DFT results

According to r²SCAN, monoclinic Ga$_2$AlIn$_5$Te$_8$ in C2, no. 5 (remark: doubtful: the cell and its end members may not have kept one structure) has an energy of mixing from In5Ga3Te8 and In5Al3Te8 in the C2 structure of 34.59 meV/atom.